Calculated properties

At the PBEsol+DMFT level, Mn3Fe3Co2Ni4 in P4mm, #99 shows a largest screened d-shell local moment in the paramagnetic phase of 2.245 μB and a highest instantaneous on-site magnetic moment of the d electrons of 2.826 μB.
According to PBEsol, a slab model of the (101) surface of La2PdGa10 (~13 Å thick, indexed on the ordered crystal's axes, outermost Ga replaced by In) has a N(E) within ~0.2 eV of EF of 0.346 states/eV per atom.
At the HSE06 level, a slab model of the (110) surface of Ca3Pd2Au (thickness ~7 Å, Ag replacing the outermost Au atoms) shows a N(E) within ~0.2 eV of EF of 0.282 states/eV per atom.
According to r2SCAN, the (10-11) surface of HfNi6Ge6 in P6/mmm (11.4 Å film) has a mean distance to the closest neighbouring atom of 2.420 Å, a height difference between the highest and lowest nuclei in the film of 10.17 Å and a minimum interatomic distance of 2.334 Å.
According to PBEsol, the (110) surface of MnFeS3 in P21/m (11.2 Å film) (remark: doubtful) has a magnetic moment per atom of 0.56 Bohr magnetons per atom.
At the AM05 level, a slab model of the (100) surface of BaAg2GaGe (~9 Å thick, indexed on the ordered crystal's axes, outermost Ag replaced by Zn) (remark: doubtful) shows a N(E) within ~0.2 eV of EF of 0.540 states/eV per atom.
At the PBEsol level, In5Al2NP6 in Cm, #8 shows a bulk modulus K of 78 GPa.
According to vdW-DF, LaPd2Au in Pmma, #51 (remark: doubtful: it includes the strain energy of another functional's geometry) has a heat of formation of -0.75 eV/atom.